r²SCAN predicts that TlGaCr$_{2}$O$_{8}$ (P$\bar{3}$m1) has a field gradient Vzz (Cr) of -0.34 ×10²¹ V/m², a field gradient's asymmetry (Cr) of 0.00, a quadrupole coupling size (Cr) of 1.24 MHz and a highest NQR line (Cr) of 0.622 MHz.

r2SCAN+rVV10 gives SrGa$_{2}$As$_{2}$ (R$\bar{3}$m) a field gradient Vzz (Sr) of -0.06 ×10²¹ V/m², a field gradient's asymmetry (Sr) of 0.00, a quadrupole coupling size (Sr) of 0.427 MHz, a highest NQR line (Sr) of 0.071 MHz, a field gradient Vzz (Ga) of -6.71 ×10²¹ V/m² and a field gradient's asymmetry (Ga) of 0.00.

r2SCAN+rVV10 predicts that C$_{18}$H$_{12}$Cl$_{2}$N$_{2}$O (P$\bar{1}$) has a field gradient Vzz (O) of -17.5 ×10²¹ V/m², a field gradient's asymmetry (O) of 0.21, a quadrupole coupling size (O) of 10.8 MHz and a highest NQR line (O) of 3.22 MHz.

r²SCAN gives Y$_{3}$Mg$_{3}$PtCuAg (P$\bar{6}$) a field gradient Vzz (Cu) of 0.66 ×10²¹ V/m², a field gradient's asymmetry (Cu) of 0.00, a quadrupole coupling size (Cu) of 3.52 MHz, a highest NQR line (Cu) of 1.76 MHz, a field gradient Vzz (Ag) of 5.74 ×10²¹ V/m² and a field gradient's asymmetry (Ag) of 0.00.